DFT results

Within HSE06 ΔSCF on r2SCAN+rVV10 geometries, an Al atom (bonded to O and 2 C, and to O of the surface) of intact adsorbed AlMe2(OiPr) on SiO2(101) (α-cristobalite, OSiMe3: 2.4 nm⁻², OH: 2.4 nm⁻²) (surface coverage 0.61 nm⁻²) (remark: not checked against measurements; one of several forms of this termination) is found to have an Al 2p3/2 core-electron binding energy shift (ΔCEBE) from Al attached to O and 2 C in gaseous (CH3)2AlOCH(CH3)2 of -1.94 eV.

Within LAK + Boltzmann transport with a constant relaxation time, epsilon-TaN (#189) (structure optimized with r2SCAN) (remark: the same calculation in r2SCAN missed its lab check on Hall coefficients for a constant mean free path; the mean Hall coefficient's sign depends on the scattering that is assumed) is found to have a weak-field ordinary Hall coefficient at 295 K with the magnetic field along the a axis of 5.92 ×10⁻¹⁰ m³/C, a normal Hall coefficient at 295 K in a weak magnetic field parallel to c (negative for n-type conduction) of -3.36 ×10⁻¹⁰ m³/C and an orientationally averaged weak-field ordinary Hall coefficient at 295 K of 2.83 ×10⁻¹⁰ m³/C.

the gas-phase electron-impact dissociative ionization SbH2(SiH3) + e⁻ → H⁺ + SbH(SiH3) + 2e⁻ was studied in B2GP-PLYP-D3(BJ)//ωB97X-D3(BJ) (remark: not checked against measurements), where its thermodynamic threshold energy at 0 K equals 16.26 eV.

Within transition-state theory on optB88-vdW//r2SCAN+rVV10 (no better than guessing on published processes), the initial uptake of RuO4 after the inhibitor trichloro(propyl)silane (100 Pa; a full layer wherever it stays) on bare TiN(100) versus amorphous Si3N4 with 4.3 NH2 and 4.3 NH per nm² (precursor at 10 Pa) (remark: r2SCAN+rVV10 missed its lab check on sticking probabilities; first steps on ideal surfaces, not a film's selectivity; one patch of a glass that a learned potential made; the limits are for a further step that takes 1 s or no time; the slab has a lower form; this approach missed its lab check on selectivity; uptake on Si3N4 may be too low; uptake on TiN(100) may be too high) is found to have a lower-bound estimate of the decadic logarithm of the uptake-rate ratio of TiN(100) to Si3N4 at 350 °C of 8.6 and an upper bound on log10(r_TiN(100)/r_Si3N4) at 350 °C of 10.3.

the gas-phase reaction PH2(tBu) + HF → PH(tBu)F + H2 was studied in ωB97M-V//PBE0-D3(BJ) (remark: not checked against measurements; the barrier from the reactants' complex may be much higher), where its HTS − ΣH(separated reactants) at 298 K, one step equals 232.9 kJ mol⁻¹, its ΔG^‡ at 298 K, 1 bar for one step, referenced to isolated reactants equals 273 kJ mol⁻¹, its ΔG^‡ at 500 K, 1 bar for one step, referenced to isolated reactants equals 301 kJ mol⁻¹ and its ΔG^‡ at 700 K, 1 bar for one step, referenced to isolated reactants equals 329 kJ mol⁻¹.

CH3C(CH2)NH2 on Rh(111) was studied in r2SCAN+rVV10//rev-vdW-DF2 (remark: the same calculation in rev-vdW-DF2 missed its lab check on binding energies; the slab's lower magnetic state isn't used), where its harmonic Gibbs free energy of adsorption at 10 Pa and 200 °C equals -0.80 eV, its harmonic Gibbs free energy of adsorption at 10 Pa and 300 °C equals -0.51 eV and its harmonic Gibbs free energy of adsorption at 10 Pa and 400 °C equals -0.23 eV.

A silicon dopant on an oxygen site in corundum-type Ga2O3 was studied in DD-RSH-CAM (remark: the host's gap may be too wide), where its transition level (4+/2+) above Ev equals 4.63 eV and its transition level (4+/2+) below Ec equals 1.27 eV.

Within transition-state theory on optB88-vdW//r2SCAN+rVV10, the reaction [C4H9S]* + SiH2I2 → I* + [C4H9S]SiH2I* at a full inhibitor layer of butanethiol (bound by BuSH → C4H9S* + ½ H2; 6.1 per nm²) on bare Cu(111) slab (1.48 nm² slab cell, gas phase at 10 Pa) (remark: not checked against measurements; a higher saddle may lie on the way; a product has no bond to the surface, and might desorb; an inhibitor lifts off the surface, over an unknown barrier; from a constrained structure, not a true saddle; includes a rearrangement of the surface; the product can fall back, so it assumes a further step that takes 1 s; the top may be a constrained point on the way into the layer; with estimated vibrations) is found to have a common logarithm of the net per-site reaction rate in s⁻¹ at 250 °C, competition from other reactions ignored of -18.7, a common logarithm of the net per-site reaction rate in s⁻¹ at 400 °C, competition from other reactions ignored of -14.8 and a common logarithm of the net per-site reaction rate in s⁻¹ at 550 °C, competition from other reactions ignored of -14.2.

Within B2GP-PLYP-D3(BJ)//ωB97X-D3(BJ), gaseous CrO2(NH2)2 (name: diamidodioxochromium) (remark: not checked against measurements; the double hybrid and the other functionals disagree; a structure keeps a stray imaginary mode; spin-contaminated) is found to have an electron affinity (adiabatic) of 0.84 eV.

Within ωB97M-V//ωB97X-D3(BJ), the gas-phase oxidative addition CuCp + NH3 → CuH(NH2)Cp (remark: this method missed its lab check on transition metals' reaction enthalpies; a species has a lower, rearranged form; a species is a high-lying triplet, not what would really form) is found to have a 298 K reaction enthalpy of 182.9 kJ mol⁻¹, a ΔGr at 1 bar and 100 °C of 220.6 kJ mol⁻¹, a ΔGr at 1 bar and 200 °C of 231.0 kJ mol⁻¹, a ΔGr at 1 bar and 300 °C of 241.0 kJ mol⁻¹ and a ΔGr at 1 bar and 400 °C of 250.8 kJ mol⁻¹.

the gas-phase reaction GeI3 → GeI2 + I was studied in a collision-limit estimate on PBE0-D3(BJ) (remark: not checked against measurements), where its upper bound on log10(k∞/s⁻¹) at 200 °C equals 3.6, its upper bound on log10(k∞/s⁻¹) at 300 °C equals 5.8 and its upper bound on log10(k∞/s⁻¹) at 400 °C equals 7.4.

Within r2SCAN + a Boltzmann size-effect model, Al4Ca (I4/mmm) ((110) top surface, current along [1-10], single crystal with fully diffuse surfaces) (remark: not checked against measurements; its bulk resistivity comes from a calculation that missed its lab check) is found to have a resistivity at 295 K for a film thickness of 5 nm of 35.7 μΩ·cm, a resistivity at 295 K for a film thickness of 10 nm of 26.7 μΩ·cm and a resistivity at 295 K for a film thickness of 20 nm of 22.1 μΩ·cm.